amorphous form of InGaZnO4, O atom (bonded to 1 In and 2 Ga; 2.62 Å from the defect) at interstitial H (charge +1; as a hydroxyl; nearest metals In at 2.4 Å, In at 2.6 Å, Ga at 2.9 Å, In at 3.0 Å and Ga at 3.1 Å)
functional: LAK on r2SCAN geometries
remark: such values missed their lab check; a learned potential made the glass; the sign means little, as η is near 1
¹⁷O quadrupole coupling constant (C_Q): -4.14 MHz

amorphous Ga-Zn-O with Ga:Zn = 5:1, O atom (bonded to 3 Ga; 3.37 Å from the defect) at interstitial H (charge +1; as a hydroxyl; nearest metals Ga at 2.5 Å, Ga at 2.5 Å, Zn at 2.5 Å, Zn at 2.5 Å and Ga at 2.6 Å)
functional: r2SCAN
remark: such values missed their lab check; a learned potential made the glass; includes a lasting rearrangement of the glass
¹⁷O quadrupole coupling constant (C_Q): 3.17 MHz
asymmetry parameter of the nuclear quadrupole interaction: 0.61

amorphous Ga-Zn oxide (Ga:Zn = 2:1), O atom (bonded to 3 Ga; 3.77 Å from the defect) at interstitial H (charge -1; as a hydroxyl; nearest metals Ga at 2.5 Å, Ga at 2.5 Å, Zn at 2.6 Å, Zn at 2.7 Å and Ga at 3.1 Å)
functional: HSE06 on r2SCAN geometries
remark: such values missed their lab check; a learned potential made the glass; metals trap two of the electrons, and in HSE06 such forms are almost never as stable as charge +1; includes a lasting rearrangement of the glass
¹⁷O quadrupole coupling constant (C_Q): 6.96 MHz

amorphous In-Ga-Zn oxide (In:Ga:Zn = 10:1:1), O atom (bonded to 4 In at 2.16 to 2.19 Å), defect-free, quenched sample 1
functional: r2SCAN
remark: such values missed their lab check; a learned potential made the glass
¹⁷O quadrupole coupling constant (C_Q): -1.45 MHz
asymmetry parameter of the nuclear quadrupole interaction: 0.81

amorphous multicomponent oxide with In, Ga and Zn cations in a mole ratio of 3:1:1, O atom (bonded to 3 In and 1 Zn; 3.01 Å from the defect) at an O vacancy holding two H (charge 0; as two H on metals; the missing O was bonded to 3 In and 1 Ga; nearest metals Ga at 1.8 Å, In at 2.3 Å, In at 2.7 Å, In at 2.7 Å and In at 3.4 Å)
functional: LAK on r2SCAN geometries
remark: such values missed their lab check; a learned potential made the glass; the sign means little, as η is near 1
¹⁷O quadrupole coupling constant (C_Q): 2.79 MHz

amorphous multicomponent oxide with In, Ga and Zn cations in a mole ratio of 1:3:2, O atom (bonded to 1 In and 2 Ga at 1.84 to 2.16 Å), defect-free, quenched sample 4
functional: r2SCAN
remark: such values missed their lab check; a learned potential made the glass
¹⁷O quadrupole coupling constant (C_Q): 5.43 MHz
asymmetry parameter of the nuclear quadrupole interaction: 0.18

amorphous multicomponent oxide with In, Ga and Zn cations in a mole ratio of 2:2:1, O atom (of a hydroxyl; neighbours Zn at 2.00 Å (which has 4 O), Ga at 2.01 Å (6 O), In at 2.31 Å (6 O); H at 0.975 Å; 0.98 Å from the defect) at interstitial H (charge -1; as a hydroxyl; nearest metals Ga at 2.4 Å, In at 2.4 Å, Zn at 2.5 Å, Zn at 2.7 Å and In at 3.1 Å)
functional: HSE06 on r2SCAN geometries
remark: such values missed their lab check; a learned potential made the glass; metals trap two of the electrons, and in HSE06 such forms are almost never as stable as charge +1; includes a lasting rearrangement of the glass
¹⁷O quadrupole coupling constant (C_Q): -5.33 MHz
asymmetry parameter of the nuclear quadrupole interaction: 0.34

amorphous multicomponent oxide with In, Ga and Zn cations in a mole ratio of 1:1:4, O atom (bonded to 1 In and 3 Zn; 3.14 Å from the defect) at interstitial H (charge +1; as a hydroxyl; nearest metals Zn at 2.4 Å, Ga at 2.5 Å, Zn at 2.7 Å, Zn at 2.7 Å and Zn at 2.7 Å)
functional: LAK on r2SCAN geometries
remark: such values missed their lab check; a learned potential made the glass; includes a lasting rearrangement of the glass
¹⁷O quadrupole coupling constant (C_Q): 1.90 MHz

amorphous In-Ga-O with In:Ga = 1:1, O atom (bonded to 1 In and 2 Ga; 3.22 Å from the defect) at an O vacancy holding two H (charge +2; as one H on metal and a hydroxyl; the missing O was bonded to 1 In and 2 Ga; nearest metals In at 2.0 Å, Ga at 2.2 Å, Ga at 2.2 Å, Ga at 3.2 Å and In at 3.3 Å)
functional: HSE06 on r2SCAN geometries
remark: such values missed their lab check; a learned potential made the glass; the structure isn't a minimum in HSE06
¹⁷O quadrupole coupling constant (C_Q): 5.61 MHz